Calculated properties

crystal  space group  theory  energy of mixing from InGa3O6 and InAl3O6 in the Cm structure [meV/atom]
InAl₂GaO₆  No. 8  DFT-PBE  -2.042